Computed values

According to hybrid DFT (HSE06), Cu3VTe2Se2 (space group Cmm2) has a computed direct band gap of 1.54 eV.

According to r2SCAN+U with the gap of HSE06, with independent particles, Gd2Mo3O12 (space group #15) has a film extinction coefficient at 365 nm of 0.00 and a refractive index n of the film at 365 nm of 2.31.

According to Boltzmann equation in r2SCAN, with Ga's mass set to 300, Ga2GeSe (space group #122) (temperature: 300, mass of: Ga, mass: 300.0) has an average lattice thermal conductivity at room temperature (BTE, r2SCAN) with the atomic mass of one element changed of 7.49 W/(m K), a lattice thermal conductivity along the most conductive direction at room temperature (BTE, r2SCAN, atomic mass of one element changed) of 7.64 W/(m K), a minimum over directions of the lattice thermal conductivity κ_l at room temperature from r2SCAN Boltzmann transport with mass substitution on one element of 7.19 W/(m K), a lattice thermal conductivity anisotropy κ_max/κ_min at room temperature with one element's mass changed (BTE, r2SCAN) of 1.06, a r2SCAN BTE isotope-pure κ_ph at room temperature, averaged over directions, with one element assigned a different mass of 7.77 W/(m K) and an average frequency-normalised phonon broadening at room temperature from Boltzmann transport in r2SCAN with a modified mass for one element of 0.63 %.

At the vdW-DF-cx level, P2S6Sn (space group #146) shows a computed difference between the minimum direct gap and the fundamental band gap of the freestanding monolayer of 0.00 eV, a single-layer E_vac − E_VBM (E_vac − E_F for a metal) of 6.28 eV, a vacuum potential step across an isolated monolayer of 0.00 eV, a computed bandgap difference ΔE_g (isolated layer minus bulk crystal) of 0.19 eV and an areal magnetization of an isolated monolayer of 0 μB per nm².